Formula  Space group  Functional  Fröhlich coupling constant for holes  Fröhlich polaron binding energy for holes [meV]  Hole large-polaron effective mass [m₀]  Mode-averaged longitudinal polar-optical phonon energy [meV]  ε∞ (polaron model input)  ε_static (polaron model input)
Zn3MoN4  Pmn21  r2SCAN meta-GGA  1.27  89.9  1.971  70  7.05  14.0